Computed values

Within RPBE, diffusion of the pair of substitutional Ti and a vacancy on Al sites along the Σ3 (111)[1-10] symmetric tilt grain boundary in CsCl-type IrAl (remark: not checked against measurements) is found to have a segregation energy of the defect from the IrAl lattice interior (negative = trapped at the boundary) of 0.77 eV.

Within PBEsol, diffusion of the Ir vacancy along the coincidence interface of IrAl(110) with Ta-terminated WC-type TaN(0001) (9:16 surface unit cells, twist angle 5.9°, in-plane strain in TaN of -0.4% and -4.2%) (remark: the same calculation in r2SCAN missed its lab check; an idealized interface) is found to have a segregation energy of the defect from the IrAl lattice interior (negative = trapped at the boundary) of 0.96 eV.